First-principles data

In2IrO6 (Pnnm, orthorhombic) was studied in HSE06 (remark: doubtful: it includes the strain energy of another functional's geometry), where its ΔEf equals -0.98 eV/atom.
Within HSE12, the (010) surface of PdY2Ge (Amm2, orthorhombic) (film thickness 11.6 Å) is found to have a D(E) averaged from about 0.2 eV below to about 0.2 eV above EF of 0.362 states/eV per atom.
Neutral Va(Hf) in Ga4V2Hf (I4/mmm, tetragonal) (pure-element reservoirs, 28-atom supercell) was studied in PBEsol, where its formation enthalpy equals 2.11 eV.
Within TM, a sheet of HfZrS3Te (Pm) (1 layer) (remark: doubtful) is found to have an E_vac − E_VBM of 5.06 eV.
AgPd5Sc4 (P4/mmm, tetragonal) was studied in PBEsol, where its ΔEf equals -0.78 eV/atom.
Within SCAN, the (110) surface of zircon-type ScAsO4 (I41/amd) (9.5 Å film) is found to have a computed Eg of 3.97 eV.
Within r2SCAN, Zn(Al) in Al3PtLa2 (R-3m, rhombohedral) (1 out of 12) is found to have a ΔE_sub of 0.37 eV.
Within PET-OMat-S (machine-learned potential), BiAuRb2 (Cmcm, orthorhombic) is found to have an arithmetic mean of the Voigt and Reuss shear moduli of 6.29 GPa, a Young's modulus E in the Hill approximation of 16.47 GPa and a ν_VRH of 0.310.
The (0001) surface of Bi6AuPd3Sb2 (R-3, rhombohedral) (film thickness 11.9 Å) was studied in PBEsol, where its D(E) averaged from about 0.2 eV below to about 0.2 eV above EF equals 0.549 states/eV per atom.
Within LDA, the (11-20) surface of AlRbSbH (R3m, rhombohedral) (film thickness 17.5 Å) (remark: doubtful: it includes the strain energy of another functional's geometry) is found to have a surface formation energy of 0.44 J m-2.
Au(Nb) in GaNb2C MAX phase (P6_3/mmc, hexagonal) (6.25% Au doping) was studied in optB88-vdW, where its D(E) averaged from about 0.4 eV below to about 0.4 eV above EF equals 0.427 states/eV per atom.
Within PET-OMAD-S+D3(BJ) (machine-learned potential), Cs4Sn2BrCl3I4 (C2/m) is found to have a transverse acoustic velocity vT in polycrystalline form of 1.097 km s⁻¹ and a Debye temperature (elastic) of 108.0 K.
The (010) surface of ZnBeS2 (Cm, monoclinic) (film thickness 5.4 Å) was studied in r²SCAN+D4, where its surface formation energy equals 0.74 J m-2.
Cs2AuP (Cmcm) was studied in HSE06, where its arithmetic mean of the Voigt and Reuss shear moduli equals 4.88 GPa, its Young's modulus E in the Hill approximation equals 13.39 GPa, its ν_VRH equals 0.370, its longitudinal wave speed cL in a polycrystal equals 2.033 km s⁻¹, its transverse acoustic velocity vT in polycrystalline form equals 0.922 km s⁻¹ and its Debye temperature (elastic) equals 94.02 K.
Within PET-OMAD-S (machine-learned potential), neutral Ta(Al) in Al3Ta4 (P6/mmm, hexagonal) (28-atom supercell, Al-rich conditions) is found to have a formation enthalpy of 1.52 eV.
As(Se) (site 3 of 7) in Ga6In2Se7S (P3m1, trigonal) (1 out of 21) was studied in rVV10 (remark: doubtful), where its net spin magnetic moment per cell equals 0.116 Bohr magnetons and its largest local magnetic moment (spin contribution) equals 0.026 Bohr magnetons.